Computed values

Calculations on interstitial H at the coincidence interface of C54 TiSi2(001) with N-terminated TiN(111) (one solute atom per 1.38 nm², matched at 7:19 surface cells, rotated by 4.2°, TiN strained by -3.1% and -3.6%, with a the shortest axis and c the longest) with r²SCAN (remark: this method missed its lab check; an idealized interface, with no sites tried inside the TiN; the fracture surfaces are metastable; the host has moments that may be an artifact; the conductor would break within itself first) yield a change in Griffith work of interfacial separation per solute atom (Rice-Wang, negative if embrittling), solute on the TiSi2 fracture surface of -1.29 eV and a change in ideal work of separation per unit area on solute segregation, solute remaining on the TiSi2 surface of -0.15 J m-2. With HSE06, we obtain for a H interstitial in quartz-type germanium dioxide (chemical potentials referenced to the elemental phases) (remark: not checked against measurements) a defect formation enthalpy with the Fermi energy at midgap of -0.61 eV. Calculations on the Ge-Ge bond of the germanium cluster model GeH(OH)2-GeH3 undergoing oxidation by H2O2 plus HF in aqueous solution (microsolvated by 3 additional waters, 1 M etchant with its components preassociated, oxidation via a stepwise route) with ωB97M-V/SMD//B3LYP-D4 (remark: this method missed its lab check) yield an electronic energy ΔE of the prereaction complex referenced to the free reactants of -39.2 kJ/mol, an E_elec rel. to isolated reactants (TS1, Ge-O formation/H transfer) of 50.5 kJ/mol, a ΔE_el (separated reactants → INT1 adduct) of -15.9 kJ/mol, an electronic energy of TS2 (Ge–F bond formation) relative to separated reactants of 21.0 kJ/mol, an electronic energy of the second intermediate (adduct) relative to the isolated reactants of 9.3 kJ/mol and an electronic energy of the third transition state relative to the separated reactants (Ge-O forms, Ge-Ge breaks, O-O breaks and 2 H transfers) of 61.7 kJ/mol. With ωB97M-V/SMD//B3LYP-D4 with no outer waters, we obtain for the aqueous equilibrium [Pt(C2O4)(H2O)2] + C2O4²⁻ ⇌ [Pt(C2O4)2]²⁻ + 2 H2O (ligand, in any protonation state: oxalate) (remark: this method missed its lab check; the method's mean absolute error on like measurements is 9.3 log units) a log stability constant (log₁₀ K) at 25 °C of 18.2 and a standard Gibbs free energy of reaction at 25 °C of -104.0 kJ/mol. With r²SCAN, we obtain for the 24 In atoms in amorphous mixed oxide of indium, gallium and zinc in the atomic proportions 2:1:3 (defect-free quenched configuration #4) (remark: not checked against measurements; a learned potential made the glass) an initial-state In 1s core-electron binding energy (CEBE) relative to the mean of all In atoms, averaged across the 11 with bonds to 5 O of 0.18 eV and an initial-state In 1s core-electron binding energy (CEBE) relative to the mean of all In atoms, averaged across the 13 with bonds to 6 O of -0.15 eV. With G0W0@ωB97X-D3(BJ)//ωB97X-D3(BJ), we obtain for gaseous Ru(CO)3(PMe3) (name: tricarbonyl(trimethylphosphine)ruthenium) (remark: not checked against measurements) an electron binding energy of occupied level 19, numbered downward from the highest with degenerate levels taken together of 33.4 eV and an electron binding energy of occupied level 20, numbered downward from the highest with degenerate levels taken together of 34.2 eV. Calculations on Al on Hf's site next to S on O's site in monoclinic HfO2 (P21/c) (charge +3, at a 3-fold site of O, C1 symmetry, local vibrational mode: the 2nd highest of 2, mainly a stretch of O-S) with r²SCAN (remark: its lab check passed, but had no case like this; may lie within the host's longitudinal optical band) yield a harmonic frequency shift Δω for ³⁴S relative to ³²S at the defect's sulfur site of -6.5 cm⁻¹. Calculations on the etch step NF3(g) → 2 F (each on 1 Ti) + NF (on 1 O), with the surface's Ti-O parted (NF3 breaking its N-F bond) on adsorbate-free rutile-type TiO2(110) (1.15 nm² surface cell) with transition-state theory on rev-vdW-DF2//r2SCAN+rVV10 (remark: not checked against measurements; sensitive to the slab's thickness) yield a log10 of the rate per vacant site in s⁻¹ for barrier crossing from the gas phase, 1 Torr and 25 °C of -1.3, a log10 of the rate per vacant site in s⁻¹ for barrier crossing from the gas phase, 1 Torr and 250 °C of 0.0, a log10 of the rate per vacant site in s⁻¹ for barrier crossing from the gas phase, 1 Torr and 600 °C of 0.9, a log10 k_ads→TS (s⁻¹) at 25 °C, adsorbed state as reactant of 5.2, a log10 k_ads→TS (s⁻¹) at 250 °C, adsorbed state as reactant of 8.3 and a log10 k_ads→TS (s⁻¹) at 600 °C, adsorbed state as reactant of 10.0. Calculations on the (111) surface of NaCl (Fm-3m) (16.2 Å slab, with a stepped cut in a cell of 7.92 × 7.92 Å at 60°, on one of the slab's two faces, for the Cl atom 1.30 Å below the outermost atom) with r²SCAN (remark: may depend on the slab's thickness) yield a Bader charge of -0.88 e and a nearest Cl–Na separation of 2.581 Å. Calculations on diffusion of the pair of substitutional Mg and a vacancy on Ni sites along the (110) twin boundary in MnP-type NiSi with RPBE (remark: not checked against measurements; the defect's lowest form includes an antisite, and might come apart) yield an E_segr vs the same defect in bulk NiSi (<0 = bound) of -1.44 eV. Calculations on a bilayer of GaSe-type GaInSe2 (Se-Ga-In-Se from the bottom) on GaSe-type GaInSe2 (Se-In-Ga-Se from the bottom) in AbbA BaaB stacking (anion positions in capital letters, lowest atomic plane first) with HSE06 on r2SCAN+rVV10 geometries (remark: not checked against measurements) yield a VBM energy at 0.14 of the way from Γ to K, with the vacuum level above the slab set to zero of -6.230 eV, a VBM weight on layer 1 from the bottom of 50 %, a VBM weight on layer 2 from the bottom of 50 %, an E_C(Γ) − E_vac,top of -4.304 eV, a fraction of the CBM state localized on layer 1 from the bottom of 50 % and a fraction of the CBM state localized on layer 2 from the bottom of 50 %. Calculations on gaseous SeCl(NiPr2) (name: chloro(diisopropylamido)selenium) with binary-encounter-Bethe (BEB) theory on G0W0 levels//ωB97X-D3(BJ) (remark: not checked against measurements) yield a ⟨σ_ion v⟩ for Maxwellian electrons at kT_e = 2 eV of 8.4e-16 m³/s, a ⟨σ_ion v⟩ for Maxwellian electrons at kT_e = 3 eV of 6.3e-15 m³/s, a ⟨σ_ion v⟩ for Maxwellian electrons at kT_e = 5 eV of 3.9e-14 m³/s and a ⟨σ_ion v⟩ for Maxwellian electrons at kT_e = 10 eV of 2e-13 m³/s.